Simulation summary

Rb2NiFeSe4 (Fddd, no. 70) by r²SCAN+rVV10 => V/N 28 Å3/atom
C11H15N3O3S (P-1) by r²SCAN+rVV10 => NN H–O separation 1.00 Å, NN H–N separation 1.03 Å, NN C–H separation 1.08 Å, NN C–N separation 1.29 Å, C–C nearest-neighbor distance 1.38 Å, NN O–S separation 1.43 Å
CdC4N2H4Cl2 (C2/m) by r²SCAN+rVV10 => hole effective mass along [010] 1.2 mₑ, effective hole mass along a direction tilted 3° from the normal to the a–b plane 1.5 mₑ, hole effective mass at 3° from the a axis 8.6 mₑ
RbScGeCl6 (P312) by r²SCAN+rVV10 => Bader volume averaged over Rb sites 28.8 Å³, Bader volume averaged over Sc sites 9.7 Å³, Bader volume averaged over Ge sites 16.1 Å³, Bader volume averaged over Cl sites 33.6 Å³
Cs2CdBr2Cl2 (I4/mmm, no. 139) by r²SCAN+rVV10 => energy offset between the first and second valence bands 0.05 eV
BaSe3 (P-421m) by r²SCAN+rVV10 => m*_DOS (electrons) 0.85 mₑ, effective DOS N_c (T = 300 K) 2e+19 per cm³, energy offset of the second conduction band from the first 0.11 eV, effective mass of a hole (m*_h) 2.0 mₑ, hole DOS effective mass 3.2 mₑ, N_V (300 K) 1.5e+20 per cm³
WMoSe2S2 (P3m1, no. 156) by r²SCAN+rVV10 => V/N 19 Å3/atom
ZrTiRu (Imma, no. 74) by r2SCAN => unscreened intraband plasma energy 3.09 eV, minimum unscreened plasma energy over polarizations 2.75 eV, lowest bulk plasmon energy 9.29 eV, solar absorptance of an opaque sample 39 %, T_vis of a 10 nm film 17 %, bandwidth of hyperbolic dispersion 0.00 eV
Hf3Sb (I-4) by r2SCAN => V/N 22 Å3/atom
Na3LiZr2O6 (C2/m, no. 12) by r²SCAN+SOC => r²SCAN bandgap including SOC 4.97 eV
La4Ni3Ge (Pmm2) by r2SCAN => C44 21.3 GPa, C55 10.0 GPa, C66 24.9 GPa
Y12Fe6Sn (Im-3, no. 204) by r2SCAN => ⟨q_Bader⟩(Y) 1.18 e, ⟨q_Bader⟩(Fe) -1.82 e, ⟨q_Bader⟩(Sn) -2.44 e
Ru4RhPt (C2/m) by r2SCAN => bandwidth of hyperbolic dispersion 0.00 eV, average interband ε₂ between 800 and 2500 nm 105
Cs4KMn3Br12 (Im-3m, no. 229) by HSE06 => calculated E_g (one spin channel) 4.69 eV
C7H3KN2O6 (C2/c, no. 15) by r²SCAN+rVV10 => K 3p orbital occupancy per atom 6.0, K 3p-band center vs. VBM (occupied states) -11.05 eV, C 2p orbital occupancy per atom 2.5, C 2p-band center vs. VBM (occupied states) -4.97 eV, O 2p orbital occupancy per atom 4.5, O 2p-band center vs. VBM (occupied states) -3.15 eV
La3YNi4 (Pmm2) by r2SCAN => shear modulus G 16.0 GPa, Young's modulus 43.9 GPa, Poisson coefficient 0.38, ρ 6.98 g/cm³, bulk modulus 58.4 GPa, universal anisotropy index (5G_V/G_R + K_V/K_R − 6) 1.2
Ca8P5H (I-4, no. 82) by r2SCAN => NN Ca–P separation 2.82 Å, NN Ca–H separation 2.88 Å
CsNaThF6 (P-3, no. 147) by r²SCAN shifted to the HSE06 gap => index of refraction at 589 nm for light polarized perpendicular to the c-axis 1.51, refractive index n in the crystallographic c direction at λ = 589 nm 1.52
Lu5Si3 (P6_3/mcm, no. 193) by r2SCAN => NN Lu–Si separation 2.82 Å
AgHgF4 (I4/mcm) by r2SCAN => CBM effective mass 14.00 mₑ
BaCu3As3 (Pm-3n, no. 223) by r2SCAN => shear modulus G 16.1 GPa, Young's modulus 44.9 GPa, Poisson coefficient 0.40, ρ 6.19 g/cm³, bulk modulus 74.3 GPa, universal anisotropy index (5G_V/G_R + K_V/K_R − 6) 0.74
Sc4Pt2ZnGa (R-3m, no. 166) by r2SCAN => spectral reflectance R(λ) at 450 nm 35 %, spectral reflectance R(λ) at 550 nm 31 %, spectral reflectance R(λ) at 633 nm 35 %, spectral reflectance R(λ) at 650 nm 39 %
Ba6Ge2ON (Fm-3m) by r²SCAN+rVV10 => formation enthalpy -1.1 eV atom⁻¹
LaCuBr4 (C2/c, no. 15) by HSE06 => calculated E_g 4.0 eV
ordered Rb0.8Na0.2At (R-3m, no. 166) by r²SCAN+rVV10 => V/N 49 Å3/atom
Sr2EuCu2GaO7 (Ima2) by r2SCAN => net magnetic moment μ 0.5 μB/atom
(H3O)CdCl3 (Pnma) by r²SCAN+SOC => energy separation of the spin-split valence bands 0.00 meV, coefficient α of the SOC-induced valence-band spin splitting 0.00 eV Å, conduction-band spin splitting 0.00 meV, coefficient α of the linear-in-k spin splitting in the conduction band 0.00 eV Å
Rb2BeHfSe4 (Fddd, no. 70) by r²SCAN+rVV10 => distance to the convex hull 64 meV atom⁻¹, energy of cohesion 4.23 eV atom⁻¹, ρ 4.49 g/cm³, ΔH_f (incl. SOC) -1.348 eV atom⁻¹
GaCmO3 (Pnma) by r2SCAN => occupation number n_5f per Cm atom 7.1, occupied Cm 5f band center relative to the VBM -0.79 eV, O 2p orbital occupancy per atom 4.9, O 2p-band center vs. VBM (occupied states) -2.59 eV
Rb2NpW3O12 (R-3m, no. 166) by r²SCAN shifted to the HSE06 gap => RI (long-wavelength limit) 2.15, electronic part of the relative permittivity (ε_el) 4.62, refractive index n (λ = 589 nm) 2.31, static electronic birefringence 0.146, double refraction for 589 nm light 0.242, direct absorption onset at α = 1 μm⁻¹ 2.49 eV
Y12Cu5Sn (Immm) by r2SCAN => Sn 5p orbital occupancy per atom 3.4, mean energy of the filled tin 5p states measured from the Fermi level -2.25 eV
MgAg4Ga3 (C2/m, no. 12) by r2SCAN => real part of the dielectric function at 633 nm -24, Im(ε) at 633 nm 18